First-principles data

Q: What does r2SCAN give for ZrAlMoN₃ [I4mm, No. 107]?
A: The density of states within about 0.2 eV of the Fermi level is 0.440 states/eV per atom.

Q: What does PBEsol+DMFT give for Y₂CoNi₄Si₃ [P4̄m2, No. 115] (pressure: 6 GPa)?
A: The largest lasting moment of a d shell in the paramagnet is 0.957 μB, the largest instantaneous moment of a d shell is 1.624 μB and the mass enhancement of the quasiparticles is 1.883.